Simulation summary

Bi3SbSeTe5 (R3m, #160), As(Se), 1 out of 4 by PBEsol+D3(BJ) (remark: doubtful: it includes the strain energy of another functional's geometry) => substitution energy 0.9 eV
Fe3Pt6MnNi2 (C2/m, #12) by DFT-PBEsol (remark: not the ground state) => density of states within about 0.4 eV of the Fermi level 0.989 states/eV per atom, spin polarisation near the Fermi level -35.67 %, shear modulus (Hill average) 100.1 GPa, Young's modulus (Hill average) 261.7 GPa, highest zone-centre vibration of the computed cell 259.5 cm⁻¹, largest spin moment on one atom 3.288 μB
(100)-oriented KAg2VO4 surface (I-42m, #121), 5.8 Å thin film by r2SCAN+D3(BJ)-ATM => surface energy 0.5 J/m2
Fe5Ge (P-3m1, #164) by DFT-HSE06 => computed band gap 0.0 eV
Pd2Au3In3 (P31m) by mBEEF => density of states within about 0.4 eV of the Fermi level 0.231 states/eV per atom
MgPt3O6 (Cmmm, #65), Na(Mg), 1 out of 6 by DFT-r2SCAN => lattice constant a 7.132 Å, lattice constant b 9.972 Å, lattice constant c 3.159 Å, mean distance from the doped site to its 8 nearest neighbours 2.376 Å, change in volume per atom 0.279 %
(010)-oriented SrO3 surface (Aea2, #41), 12.9 Å thin film by r2SCAN+SOC => computed smallest direct gap 2.946 eV
Nb5Bi (C2/m, #12), Sn(Bi), 1 out of 4 by DFT-PBEsol => substitution energy -0.9 eV
Ge3Si3N8 (Cc, #9), neutral V(Ge) (site 1 of 3), periodic cell with 28 atoms by DFT-r2SCAN => mean outward shift of the defect site's first shell of neighbours 0.252 Å, largest shift of a host atom 0.937 Å
(010)-oriented CaBiO2Cl surface (P2_1/m, #11), 10.2 Å thin film by DFT (LDA) => electron affinity 2.8 eV
In4Ga3AlSe8 (P-42m, #111), Hg(In), 1 out of 8 by DFT-r2SCAN => substitution energy 1.0 eV
Ba2ScPd4Sb3 (P-4m2, #115), neutral V(Ba), periodic cell with 30 atoms by r2SCAN+SOC => density of states within about 0.4 eV of the Fermi level 0.552 states/eV per atom
(11-20)-oriented Cd2Zn3STe4 surface (R3m, #160), 8.6 Å thin film by r2SCAN+rVV10 => ionization energy 5.6 eV
CaCu2Zn2 (I4/mmm) by DFT-PBEsol => energy of formation -0.1 eV/atom
Sc2InAl2N5 (I4mm), Y substituting for Sc (site 2 of 2), 1 in 10 by DFT-HSE06 (remark: doubtful: the cells may differ in a second way, such as a distortion that only some of them made, so their differences needn't come from the stated change) => computed widest gap near the Fermi level 2.022 eV, computed gap between filled and empty levels 2.022 eV
cadmium iodide, Te(I) in a sheet, 1 out of 24 by DFT (LDA) => work function 6.1 eV